Calculated properties

r²SCAN run on ErCuP2 [Pnma] finished: cell volume per atom = 17 Å3/atom
r²SCAN run on TlHClF [Ima2] finished: cell volume per atom = 21 Å3/atom
r2SCAN+rVV10 run on PbNbS2 [P63/mmc] finished: cell volume per atom = 22 Å3/atom
r2SCAN+rVV10 run on Sr3CaAg2O6 [Cm] finished: cell volume per atom = 15 Å3/atom